Computed values

According to r²SCAN, near-interface H interstitial in the m-HfO$_{2}$(001)/a-SiO$_{2}$ stack (on the a-SiO$_{2}$ side, 3.2 Å from interface 2, bonds: 1 O at charge +1, 1 Si at charge -1) (remark: one site in one model; shallow levels aren't counted; its depth differs with its charge) has a q$_{stable}$ at E$_{F}$ = E$_{VBM}$ of monoclinic HfO$_{2}$ of 1 e and a lowest-energy charge state with E$_{F}$ at the CBM of monoclinic HfO$_{2}$ of -1 e.